DFT results

mBEEF run on Ca₂Sn₂AsP (space group P4mm) finished: volume = 26.7 Å³/atom
HSE12s+SOC run on 1T-PtSe2 (space group P-3m1), +0.5% uniaxial strain along [11-20] finished: computed band gap = 0.00 eV; vs experiment: PtSe2 (1T, P-3m1): band gap 0.62 eV (film, bilayer, scanning tunneling spectroscopy)
r²SCAN run on rock salt zirconium carbide, under biaxial strain of +3% in the (110) plane finished: lowest optical phonon at the zone centre (negative if imaginary) = 326.5 cm⁻¹
HSE run on LaTi2Ir3 (space group P4/mmm) (remark: doubtful) finished: density of states within about 0.2 eV of the Fermi level = 0.131 states/eV per atom